Simulation summary

When rock-salt CaS (Fm-3m) (-1% uniaxial strain along [001]) is calculated with PET-OMAD-S (machine-learned potential), the strain energy is 0.930 meV atom⁻¹ and the tension-positive uniaxial stress is -1.352 GPa.
When MgCoAu (Amm2) (under 5 GPa) is calculated with PET-OMat-S (machine-learned potential), the mean atomic volume is 15.0 Å^3/atom.